First-principles data

Within LDA, a (100)-oriented surface of tetragonal Ti4MoIr3 intermetallic in I4/mmm (6.6 Å film) is found to have an E_vac − E_F of 4.30 eV.

O substituting for N (site 5 of 6) in Hf3Zr2TaN6 in P3m1 (1 in 24) was studied in r2SCAN+rVV10, where its substitution energy E_sub equals -0.92 eV.

Within LDA, the (100) surface of Ti2Al5 in C2/m (11.3 Å film) (remark: doubtful: it includes the strain energy of another functional's geometry) is found to have a specific surface energy of 2.01 J m⁻².

Within HSE06, tetragonal Ca2Pt4Zn3Sn intermetallic in P-4m2 is found to have an electronic DOS in a window of about ±0.4 eV centered on the Fermi energy of 0.287 states/eV per atom.